Computed values

Q: What does DD-PBE0 on HSE06 geometries give for a Ta dopant on a Ti site (Ta_Ti) in rutile titania (charge 0, spin 1/2, about C2v symmetry) (remark: the defect's images may have set the spin's place)?
A: The net spin on all the O atoms is 0.03 electrons, the net spin on all the Ta atoms is 0.00 electrons and the net spin on all the Ti atoms is 0.97 electrons.

Task: estimate the LC-ωPBE-D3(BJ)/SMD//B3LYP-D4 result for Si-N bond breaking by aqueous N(CH3)4⁺/OH⁻ etchant in the Si nitride model cluster SiH(OH)2-NHSiH3 (3 further explicit waters, etchant at 1 mol/L, its parts already together, associative path) (remark: this method missed its lab check; ωB97M-V's Si-N barriers are far below those from measured etch rates).
Answer: Gibbs energy barrier at 25 °C (largest rise from the reactants or any minimum reached first) 60.1 kJ/mol and log10 of the Eyring rate per bond in s⁻¹ (25 °C, 1 mol/L of preassociated etchant) 2.3